Calculated properties

With r²SCAN, we obtain for the zirconium niobium nitride ZrNbN2 (space group P6_3/mmc, No. 194) a mean atomic volume of 11.3 Å^3/atom.
With HSE, we obtain for NaAlVF6 (space group Imma) a calculated band gap of 3.52 eV.
Calculations on CGaV2 MAX phase with r²SCAN yield a modulus of rigidity of 131.9 GPa and an E of 321 GPa.
Calculations on the sodium indium chloride NaIn2Cl3 (space group I4/mmm, No. 139) with HSE yield a calculated band gap of 2.78 eV.